Calculated properties

wz-GaN:Li,Ta with 16.7% Li and 16.7% Ta as percentages of all cation sites, relaxed lattice parameters and positions (zero stress), one Ga32Li8Ta8N48 SQS, no configurational averaging | hybrid DFT (HSE06) (remark: the same calculation in r2SCAN+rVV10 missed its lab check) | optical dielectric constant normal to the c-axis: 5.61 | high-frequency relative permittivity ε∞ along c: 5.88